First-principles data

C (R-3m, #166) | r²SCAN+rVV10 | lattice constant a 2.455 Å | lattice constant c 20.68 Å
(001)-oriented O6 Ta1 Ti2 surface (P42/mnm, #136), 17.9-Å-thick slab | PBEsol | surface energy per unit area 1.19 J/m2
Co3Si (P63/mmc) | PBEsol+DMFT | long-time d-shell moment in the paramagnet (maximum over sites) 0.278 μ_B | maximum instantaneous local moment of a d shell 1.434 μ_B
La1 O4 Ta1 (Cmc21, #36), cobalt atom occupying a tantalum lattice site, 1 out of 4 | optB88-vdW (remark: doubtful: it includes the strain energy of another functional's geometry) | substitution energy E_sub 9.03 eV
In2 Se8 Zn5 (I-4m2, #119) | LDA (remark: doubtful: it includes the strain energy of another functional's geometry) | formation enthalpy -0.55 eV atom⁻¹
(110)-oriented Pb2 Se1 Te1 surface (P2/m, #10), 3.8-Å-thick slab | r²SCAN | surface energy per unit area 0.46 J/m2
Cd3 Ir4 Si1 (Fmmm, #69) | HSE06 | computed band-gap energy 0.00 eV
(11-20)-oriented Hf1 Pd4 Sc3 surface (R-3m, #166), 11.6-Å-thick slab | PBEsol | surface energy per unit area 1.40 J/m2
(100)-oriented Al1 In4 N5 surface (I-4m2, #119), 6.9-Å-thick slab | HSE12 (remark: doubtful: the cells may differ in a second way, such as a distortion that only some of them made, so their differences needn't come from the stated change) | computed minimum vertical band gap 1.747 eV
Al2 Cu9 Ga1 (P4/mmm, #123), cadmium atom occupying an aluminum lattice site, 1 out of 8 | optPBE-vdW (remark: doubtful: it includes the strain energy of another functional's geometry) | substitution energy E_sub 0.97 eV
Ni4ZnAl (C2/m), (100) surface, 15.3 Å film | r²SCAN | surface energy per unit area 2.39 J/m2
(100)-oriented Au3 Pd2 Sn2 surface (C2/m, #12), 9.2-Å-thick slab | WC | surface energy per unit area 1.23 J/m2
Pt3 Ru1 Y4 (P4/mmm, #123) | r²SCAN | mean density of states in a window of roughly ±0.2 eV centred on E_F 0.396 states/eV per atom
(11-20)-oriented hcp Sn surface (P63/mmc, #194), 8.4-Å-thick slab | vdW-DF2 (remark: doubtful: it includes the strain energy of another functional's geometry) | surface energy per unit area 0.28 J/m2; vs measured: Sn (I41/amd): mean surface energy = 0.685 J/m² (in Sn vapour, wire stretching)
Ir1 Rh8 Ru1 V2 (C2/m, #12) | PBEsol | atomic volume 13.4 Å³ per atom
Ag3 Al1 Co1 Ti3 (C222, #21) | MACE-MPA-0 (machine-learned potential) (remark: doubtful: it relaxed to a cell whose proportions differ from the given one's by over 8%) | atomic volume 16.1 Å³ per atom